With r2SCAN+rVV10, we obtain for a free-standing (211) film of 5 cation layers cut from antipolar orthorhombic (Pbca) ZrO2 (indexed on a 10.1 × 5.3 × 5.1 Å cell, at +1.5% biaxial strain, bare) (remark: not checked against measurements; it may have no barrier to the lower form; only metastable) a tensile (+) or compressive (−) surface stress along the cell's 7.43 Å axis of 3.14 N/m, a tension-positive surface stress at right angles to the cell's 7.43 Å side of 3.40 N/m and a magnitude of the surface shear stress along the 7.43 Å cell edge of 0.03 N/m.